Simulation summary

Calculations on SF<sub>6</sub> on α-cristobalite SiO<sub>2</sub>(101) with 4.9 single silanols per nm² (non-dissociative adsorption, θ = 0.61 nm⁻²) with r2SCAN+rVV10 yield a shortest nonbonded F···Si distance between adsorbate F and surface Si of 3.24 Å and a maximum change in S–F bond length upon adsorption of 0.006 Å.